DFT results

At the r²SCAN level, the (10-10) surface of Ag6Ba2La (space group #191) (slab thickness = 21.6 Å) shows an E_vac − E_F of 2.87 eV.